{"compound": "α-cristobalite SiO2(101) with a single-silanol density of 4.9 nm⁻²", "system": "reaction Mg-O-H* + ZrCl4 → Mg-O-ZrCl3* + HCl (next cycle's ligand exchange; following O-H* + MgCp2 → O-Mg(C5H5)* + CpH and then O-Mg(C5H5)* + H2O → O-Mg(OH)* + CpH; the grafted Mg is bonded to two O and one OH of the surface), periodic cell with a 1.63 nm² cross section", "method": "r2SCAN+rVV10", "remark": "this method missed its lab check on barriers; no saddle was found; other bonds change too; the reference surface relaxed to a lower form; the starting fragment isn't quite the equation's; the surface rearranged as it relaxed", "E(TS) − E(adsorbed reactants) [eV]": 1.99}